DFT results

We ran DD-RSH-CAM on the point defect Pd$_{C}$ in CN$_{4}$Si$_{2}$ (Aea2) (remark: this charge state isn't settled) and found that its distance from the Pd atom to its nearest neighbour, N (charge +2) is 1.91 Å, its displacement of the Pd atom from the lattice site (charge +2) is 1.44 Å, its distance from the Pd atom to its nearest neighbour, N (charge +1) is 1.89 Å, its displacement of the Pd atom from the lattice site (charge +1) is 1.40 Å, its distance from the Pd atom to its nearest neighbour, N (charge 0) is 1.90 Å and its displacement of the Pd atom from the lattice site (charge 0) is 1.29 Å.

When Pd on Ga's site in GaAl7N8 (Cm) (an ordered alloy) is calculated with DD-RSH-CAM, the distance from the Pd atom to its nearest neighbour, N (charge +2) is 1.94 Å, the displacement of the Pd atom from the lattice site (charge +2) is 0.09 Å, the distance from the Pd atom to its nearest neighbour, N (charge +1) is 1.97 Å, the displacement of the Pd atom from the lattice site (charge +1) is 0.06 Å, the distance from the Pd atom to its nearest neighbour, N (charge 0) is 2.07 Å and the displacement of the Pd atom from the lattice site (charge 0) is 0.01 Å.